formula & symmetry & theory & orbital moments (spins along c, La) [μB] & orbital moments (spins along c, Fe) [μB] & orbital moments (spins along a, La) [μB] & orbital moments (spins along a, Fe) [μB] \\
\hline
LaFeNi$_{3}$Cu & P$\bar{6}$m2, no. 187 & r2SCAN with spin–orbit coupling & -0.010 & 0.039 & -0.006 & 0.055 \\